DFT results

Crystal	Space group	Case	Theory	Number of singly occupied orbitals in the +1 charge state	Number of singly occupied orbitals in the 0 charge state	Number of singly occupied orbitals in the -1 charge state
BPS4	#23	Si substituting for B	r²SCAN+rVV10 with HSE06 band edges	0.00	1	0.00
SrMgF4	#36	interstitial F	r²SCAN with HSE06 band edges	0.00	1	0.00